formula & space group & theory & result \\
\hline
Sr3Fe2Nb4O11 & P4/mmm & r2SCAN & energy of formation -2.67 eV/atom \\
Cu4Ti3O8 & R-3m & r²SCAN+U & calculated least direct gap 1.54 eV \\